{"formula": "α-cristobalite SiO2(101) with 4.9 single silanols per nm²", "case": "band of the bend of OH bonded to Si (mixed with the Si-O stretch of OH bonded to Si; motion of the slab's own bonds; the lower in wavenumber of 2 such; 4 modes per cell) at the reacting site before the step O-MoOCl3* + NH3 → O-MoOCl2(NH2)* + HCl (earlier: MoOCl4 binds at O-H and loses Cl as HCl), 1.6 nm² cell", "xc": "r2SCAN+rVV10", "share of the named motion in the band [%]": 61}
{"formula": "free-standing (001) slab of antipolar orthorhombic (Pbca) HfO₂ with 5 cation layers", "case": "indices in the a, b, c = 10.0, 5.2, 5.0 Å setting, adsorbate-free", "xc": "LDA on r2SCAN+rVV10 geometries", "remark": "not checked against measurements; it may have no barrier to the lower form; only metastable", "surface energy (mean of both faces) [J/m2]": 2.0, "energy relative to the bulk monoclinic (P21/c) phase [meV per cation]": 684.6, "magnitude of the difference between its faces' vacuum levels [eV]": 0.00}
{"formula": "amorphous In-Zn oxide (In:Zn = 1:3)", "case": "O atom (neighbours Zn at 1.91 Å (which has 4 O), Zn at 1.93 Å (4 O), Zn at 1.93 Å (4 O), Zn at 2.46 Å (5 O); 3.02 Å from the defect) at interstitial H (charge -1; as H on metal; nearest metals Zn at 1.6 Å, Zn at 1.7 Å, Zn at 2.8 Å, Zn at 3.1 Å and Zn at 3.2 Å)", "xc": "DFT (r2SCAN)", "remark": "such values missed their lab check; a learned potential made the glass; usually not the lowest form at this charge; includes a lasting rearrangement of the glass", "quadrupole coupling C_Q of ¹⁷O [MHz]": 1.98, "field-gradient asymmetry η": 0.82}
{"formula": "monoclinic ZrO2", "sg": "P21/c", "case": "Pb on Zr's site, net spin 1 μB at charge -1 and 0 μB at charge -2", "xc": "DFT (r2SCAN)", "remark": "one charge is never the lowest (negative U); this method missed its lab check", "transition level above valence band (-1/-2) [eV]": 2.22, "transition level below conduction band (-1/-2) [eV]": 1.93}
{"formula": "an extra La atom in amorphous CaMgSi2O6", "case": "charge +1, mean over cells' lowest sites", "xc": "DFT (r2SCAN)", "remark": "this method missed its lab check; a learned potential made the glass", "distance from La to its nearest atom [Å]": 2.25}
{"formula": "V_N–H complex near the pseudomorphic Al₀.₂₅Ga₀.₇₅N/GaN(0001) interface", "case": "1.0 Å into the Al0.25Ga0.75N from interface 1, the Ga face, (0001), of GaN against Al0.25Ga0.75N", "xc": "hybrid DFT (HSE06)", "remark": "one site in one model; shallow levels aren't counted; the passivant doesn't stay bonded at the defect", "stable charge with the Fermi level at the VBM of GaN [e]": 2, "stable charge with the Fermi level at the CBM of GaN [e]": 0.00}
{"formula": "RhSi", "sg": "Pnma", "case": "Fe migration by the vacancy mechanism, on Rh's site, paired with a vacancy of Rh, axes b < a < c", "xc": "PBEsol on r2SCAN geometries", "remark": "not checked against measurements; an upper bound; activation energies built on it missed their lab check", "migration barrier (along [010]) [eV]": 2.77, "upper bound on the migration barrier (within the (001) plane) [eV]": 2.77, "upper bound on the migration barrier (in all three dimensions) [eV]": 3.25, "top of the highest hop in which the guest moves (above the lowest guest-vacancy pair) [eV]": 2.83}
{"formula": "diffusion of the pair of substitutional As and a vacancy on Si sites along the (103)[010] symmetric tilt grain boundary in C11b MoSi2", "xc": "RPBE", "remark": "not checked against measurements", "segregation energy from the same defect in bulk MoSi2 (negative if bound) [eV]": -1.28}
{"formula": "clean Ru(0001) surface", "case": "C atom (bonded to O and Co, and to 3 Ru of the surface; one of 4 alike) of intact adsorbed dicobalt hexacarbonyl tert-butylacetylene, coverage 0.63 × 10¹⁴ cm⁻²", "xc": "RPBE ΔSCF on r2SCAN+rVV10 geometries", "remark": "its lab check passed, but had no case like this; partly dissociated, with a bond stretched by over 18%", "core-level C 1s binding energy (from the Fermi level, calibrated to one measured line) [eV]": 285.26}
{"formula": "α-AlF₃(011̄2), six-coordinated site", "case": "reaction Al* + 3 F* + iPrOH(g) → Al vacancy + AlF2(OiPr)(g) + HF(g) at a top Al atom (originally bonded to 6 F), surface unit cell of 1.92 nm²", "xc": "ωB97M-V//r2SCAN+rVV10", "remark": "r2SCAN+rVV10 missed its lab check on which materials etch", "overall reaction energy per atom removed [eV]": 5.97}
{"formula": "wurtzite aluminum nitride", "case": "Zr substituting for Al next to Zr substituting for Al, charge +1, spin 1/2, about Cs symmetry, nucleus: Al with 4 N at 1.86 to 1.91 Å, 3.11 Å from the atom with the most spin", "xc": "hybrid DFT (HSE06)", "remark": "the isotropic part lacks core polarization", "principal ²⁷Al hyperfine value (smallest in size) [MHz]": 0.25, "principal ²⁷Al hyperfine value (middle in size) [MHz]": -8.64, "principal ²⁷Al hyperfine value (largest in size) [MHz]": -8.64}
{"formula": "bare α-Al2O3(0001)", "case": "surface Al atom (bonded to 3 O, and to N of the adsorbate; 0.4 Å above the adsorbate-free surface's top heavy atom; Al-O 1.72 to 1.73 Å, Al-adsorbate N 1.99 Å) beside intact adsorbed Ta(NMe2)5, coverage 0.73 per nm²", "xc": "r2SCAN ΔSCF on r2SCAN+rVV10 geometries", "remark": "its lab check passed, but had no case like this; partly dissociated, with a bond stretched by over 18%; at best metastable, as a reacted form is lower", "core-level Al 2p3/2 binding-energy shift (relative to the substrate's own line) [eV]": -0.68, "initial-state part of the Al 2p3/2 shift (relative to the substrate's own line) [eV]": -0.80, "final-state (screening) part of the Al 2p3/2 shift (relative to the substrate's own line) [eV]": 0.12}
{"formula": "cubic SiC (3C, F-43m) with 3.12% of the silicon atoms replaced by selenium (1.5×10²¹ cm⁻³)", "case": "ordered doping, neutral -43m-symmetry centers, lattice parameters constrained to undoped r2SCAN values, excluding spin-orbit coupling", "xc": "HSE06 on r2SCAN geometries", "remark": "not checked against measurements", "theoretical band gap of the undoped host [eV]": 2.223}
{"formula": "aqueous SiF₃-OSi(OH)₃ + OH⁻ reaction (Si–O cleavage, SiO₂ cluster model)", "case": "extra explicit waters: 6, etchant: 1 M, mechanism: associative", "xc": "ωB97M-V/SMD//B3LYP-D4", "remark": "this method missed its lab check; no saddle was found, so a constrained structure stands in for it", "electronic energy of the sixth transition state relative to the separated reactants (Si-O breaks) [kJ/mol]": -128.8}
{"formula": "HfZrO₄ (HZO)", "sg": "Pc", "case": "Ag substituting for Hf, polar orthorhombic phase, Hf and Zr in alternate (001) planes, charge -2, spin 1/2, about C1 symmetry, nucleus: Ag with 5 O at 2.10 to 2.43 Å, part of the defect and with the most spin", "xc": "hybrid DFT (HSE06)", "net spin on the atom (in its Voronoi cell) [electrons]": 0.532, "net s spin on the atom (in its PAW sphere) [electrons]": -0.005, "net p spin on the atom (in its PAW sphere) [electrons]": -0.003, "net d spin on the atom (in its PAW sphere) [electrons]": 0.549}
{"formula": "non-crystalline In–Ga–Zn oxide with [In]:[Ga]:[Zn] = 1:3:6", "case": "O atom (bonded to 2 Ga and 1 Zn; 3.15 Å from the defect) at an O vacancy holding one H (charge -1; as H on metal; the missing O was bonded to 4 Zn; nearest metals Zn at 1.6 Å, Zn at 1.8 Å, Zn at 1.8 Å, Zn at 2.3 Å and Zn at 3.1 Å)", "xc": "DFT (r2SCAN)", "remark": "such values missed their lab check; a learned potential made the glass; metals trap two of the electrons, and in HSE06 such forms are almost never as stable as charge +1", "quadrupole coupling C_Q of ¹⁷O [MHz]": 5.94, "field-gradient asymmetry η": 0.03}
{"formula": "Si₀.₅Ge₀.₅(100) with every Si–Ge dimer saturated by OH (on Si) and H (on Ge), adjacent dimers in a row oppositely oriented", "case": "surface Si atom (bonded to Si and 2 Ge, and to O of the adsorbate; 1.5 Å below the adsorbate-free surface's top heavy atom) beside reacted AlMe2(OiPr) (turned into C5H14AlO2 (with OH from the slab, on Si)), coverage 0.82 × 10¹⁴ cm⁻²", "xc": "PBEsol ΔSCF on r2SCAN+rVV10 geometries", "remark": "its lab check passed, but had no case like this; one random arrangement of the alloy; other products may be lower", "core-level Si 2p3/2 binding energy (from the vacuum level of the adsorbate-free surface, calibrated to one measured line) [eV]": 104.82, "core-level Si 2p3/2 binding-energy shift (relative to the substrate's own line) [eV]": 1.06}
{"formula": "WSi₂ (tungsten disilicide)", "sg": "I4/mmm", "case": "vacancy-mediated migration of Pd, on the Si sublattice, in a pair with one Si vacancy", "xc": "PBEsol on r2SCAN geometries", "remark": "not checked against measurements; may not be converged with the cell's size", "solute-vacancy binding energy (positive if they attract) [eV]": -0.28}
{"formula": "cubic yttrium(III) oxide", "sg": "Ia3̄", "case": "O vacancy defect next to N substituting for O, charge 0, spin 1/2, about C1 symmetry, nucleus: Y with 5 O at 2.18 to 2.27 Å, 4.21 Å from the atom with the most spin", "xc": "r2SCAN on HSE06 geometries", "remark": "hardly checked against measurements for such a metal; the orbital term is left out, and may be large; the isotropic part lacks core polarization", "isotropic ⁸⁹Y hyperfine coupling a [MHz]": -57.7, "axial ⁸⁹Y hyperfine coupling b (A∥ = a + 2b) [MHz]": -6.68}
{"formula": "the aqueous conversion of [Ti(C6H5O3)(OH)(H2O)3]²⁺ (distorted octahedral, singlet, ligand bound by 1 carbonyl O and 1 phenolic O) to [TiO(C6H6O3)(H2O)4]²⁺ (octahedral, singlet, ligand bound by 1 phenolic O, protonated at carbonyl O)", "case": "balanced by liquid water; ligand, in any protonation state: maltolate", "xc": "PBE0-D3(BJ)/SMD//B3LYP-D4 with no outer waters", "remark": "not checked against measurements", "standard Gibbs energy change at 25 °C [kJ/mol]": 9.4}
{"formula": "InGaZnO₄ in a low-density amorphous state at 4.75 g/cm³", "case": "O atom (of a hydroxyl; neighbours Ga at 1.96 Å (which has 4 O), In at 2.20 Å (6 O), In at 2.49 Å (6 O); H at 0.982 Å; 0.98 Å from the defect) at interstitial H (charge +1; as a hydroxyl; nearest metals Zn at 2.4 Å, Ga at 2.5 Å, Ga at 2.6 Å, In at 2.8 Å and In at 3.0 Å), 1 eV broadening applied, energy calibrant: measured ZnO peak", "xc": "r2SCAN with a full core hole", "remark": "such values missed their lab check; a learned potential made the glass; includes a lasting rearrangement of the glass", "onset of the O K-edge absorption (where the cross-section reaches 0.25 Mb) [eV]": 533.43, "centroid of the O K-edge absorption (over 528 to 548 eV) [eV]": 539.44, "peak energy of the O K-edge absorption (the only peak) [eV]": 538.0}
{"formula": "bare Rh(111)", "case": "C atom (in C2H5; bonded to 3 H and C; one of 2 alike) of the adsorbed product of the step ZnEt* → Zn* + Et* (earlier: ZnEt2 dissociates at its bond to Et), coverage 1.01 per nm²", "xc": "RPBE ΔSCF on r2SCAN+rVV10 geometries", "remark": "not checked against measurements; the product may have lower forms", "core-level C 1s binding-energy shift (relative to C bonded to 3 H and C in gaseous ZnEt2, after adding the adsorbate-free surface's work function) [eV]": -1.47}
{"formula": "amorphous Si3N4 with 4.3 NH2 and 4.3 NH per nm²", "case": "band of the symmetric N-H stretch of NH2 bonded to Si (2 modes per cell) at the reacting site before the step N-H* + SiMe3(NMe2) → N-SiMe3* + HNMe2, 1.2 nm² cell", "xc": "DFT-PBEsol", "remark": "not checked against measurements; one small patch, and a learned potential made the glass", "infrared intensity (per cell, field normal to the surface) [km/mol]": 5.6}
{"formula": "InAlP₂:Mg (P-4m2, 12.5% of Al sites, [Mg] = 1.4×10²¹ cm⁻³)", "case": "neutral dopants periodically arranged in the ordered alloy, cell fixed to the undoped r2SCAN one, site point group -42m", "xc": "DFT (r2SCAN)", "remark": "not checked against measurements", "mean nearest-neighbor distance of Mg [Å]": 2.507, "displacement of Mg from the lattice site [Å]": 0.00, "mean nearest-neighbor distance of the replaced atom in the undoped host [Å]": 2.389}